Simulation summary

Sn2SeCTe5 in #156 by SevenNet-0 (machine-learned potential) (remark: doubtful: it includes the strain energy of another functional's geometry) -> heat of formation 0.42 eV/atom
IrAg2CuAl2 in #115 by MS2 (remark: doubtful: it includes the strain energy of another functional's geometry) -> heat of formation -0.05 eV/atom
In3AlPAs3 in P3m1 by GGA-PBEsol -> heat of formation -0.24 eV/atom
TlAu3O2 in P-3m1 by MACE-MPA-0 (machine-learned potential) (remark: doubtful: it relaxed to a cell whose proportions differ from the given one's by over 8%) -> heat of formation -0.16 eV/atom
AgMnOsO4 in #91 by PBE+U -> heat of formation -1.25 eV/atom
CuInO2 in #99 by GGA-PBE -> heat of formation -0.71 eV/atom
YNbO4 in #4 by MACE-MPA-0 (machine-learned potential) -> heat of formation -3.17 eV/atom
NaLiCu2Te2 in P-3m1 by WC -> heat of formation -0.47 eV/atom
TaPtS2Se2 in C2/m by MACE-MPA-0 (machine-learned potential) (remark: doubtful: it includes the strain energy of another functional's geometry) -> heat of formation -0.56 eV/atom
cubic Sc2O3 in Ia-3 by LDA (remark: doubtful: it includes the strain energy of another functional's geometry) -> heat of formation -3.95 eV/atom [observed: formation enthalpy -455.4 kcal/mol (298 K)]
Pb2HfRuO6 in #12 by RPBE (remark: doubtful: it includes the strain energy of another functional's geometry) -> heat of formation -1.52 eV/atom
Li6GeWS8 in #111 by GGA-PBE -> heat of formation -0.91 eV/atom
In2Ga3P5 in #160 by SevenNet-l3i5 (machine-learned potential) -> heat of formation -0.31 eV/atom
HfTiC2 in #123 by GGA-PBEsol -> heat of formation -0.91 eV/atom
MnFeNi6 in #123 by LAK (remark: doubtful: it includes the strain energy of another functional's geometry) -> heat of formation -0.18 eV/atom
La6AlSb in #123 by r²SCAN -> heat of formation -0.47 eV/atom
CaMgPt3O8 in #160 by GGA-PBE -> heat of formation -1.28 eV/atom
B2 CoFe in Pm-3m by GGA-PBEsol -> heat of formation -0.03 eV/atom
Sr2Zr2O3S3 in #47 by SevenNet-0 (machine-learned potential) -> heat of formation -2.33 eV/atom
cubic perovskite CsHgF3 by PET-MAD-S 1.6 (machine-learned potential) -> heat of formation -2.23 eV/atom
Co2GaSn in #123 by GGA-PBE -> heat of formation -0.02 eV/atom
Na6ZnSn2 in #12 by PET-OMAD-S (machine-learned potential) -> heat of formation -0.17 eV/atom
LaGaGe in #187 by GGA-PBE -> heat of formation -0.74 eV/atom
InGa2Sb3 in #44 by PBE+D3 (remark: doubtful: it includes the strain energy of another functional's geometry) -> heat of formation -0.14 eV/atom
delafossite AgAlO2 in #166 by GGA-PBE -> heat of formation -1.98 eV/atom
HfGeO4 in #65 by r²SCAN -> heat of formation -2.81 eV/atom
SnGeSi4P8 in Pm by PET-OMAD-S (machine-learned potential) -> heat of formation 0.08 eV/atom
OsFeNi6 in C2/m by MACE-MPA-0 (machine-learned potential) -> heat of formation 0.02 eV/atom
InGaAs2 in #8 by LDA -> heat of formation -0.26 eV/atom
B2NAs in #187 by r2SCAN+rVV10 -> heat of formation 0.62 eV/atom
Mg2SnPBr3 in P4/mmm by GGA-PBEsol -> heat of formation -0.91 eV/atom
InGaSeTe in #132 by MACE-MPA-0 (machine-learned potential) -> heat of formation -0.41 eV/atom